Simulation summary

La6IrO12 (space group R-3), ε_[0001] = +2.4%, uniaxial / MACE-MPA-0+D3(BJ) (machine-learned potential) / energy relative to the unstrained cell 3.704 meV/atom / uniaxial stress, positive in tension 3.027 GPa
MgZn4Se3Te2 (space group R3m), +1% isotropic strain within the (0001) plane / PET-OMat-S (machine-learned potential) / energy relative to the unstrained cell 1.516 meV/atom / mean in-plane stress, positive in tension 0.891 GPa
Rh3Pt3Au2Zn4 (space group I4/mmm), uniaxially strained by -2.4% along [001], zero transverse strain / SevenNet-0 (machine-learned potential) / energy relative to the unstrained cell 5.709 meV/atom / uniaxial stress, positive in tension -5.124 GPa
GaAlAsSb (space group Pmm2), -0.5% isotropic strain within the (001) plane / PET-OMAD-S (machine-learned potential) / energy relative to the unstrained cell 0.344 meV/atom / mean in-plane stress, positive in tension -0.424 GPa
Zn3S2Se (space group I-4m2), (100) in-plane biaxial strain of -1.5%, no out-of-plane cell relaxation / BLYP+D3(BJ) / energy relative to the unstrained cell 4.706 meV/atom / mean in-plane stress, positive in tension -2.351 GPa
BaCaS2 (space group R-3m), +0.8% isotropic strain within the (0001) plane / r2SCAN / energy relative to the unstrained cell 0.979 meV/atom / mean in-plane stress, positive in tension 0.698 GPa
HP3-silicon disulfide, -1.6% isotropic strain within the (001) plane / LDA / energy relative to the unstrained cell 0.652 meV/atom / mean in-plane stress, positive in tension -0.329 GPa
CdSiF6 (space group R-3), -2% isotropic strain within the (10-10) plane / SevenNet-0 (machine-learned potential) / energy relative to the unstrained cell 2.286 meV/atom / mean in-plane stress, positive in tension -1.341 GPa